Computed values

Within r²SCAN+SOC, Sr2InTaO6 (P21/c) is found to have a valence-band spin-splitting energy of 0.00 meV, a valence-band spin-splitting constant of 0.00 eV Å, a conduction-band spin splitting Δ_c of 0.00 meV and a conduction-band spin-splitting coefficient α of 0.00 eV Å.